DFT results

| compound | case | theory | surface energy σ [J/m²] |
|---|---|---|---|
| ferroelectric orthorhombic HfO₂ | (010) surface plane, 10.0 Å slab | DFT-PBEsol | 2.01 |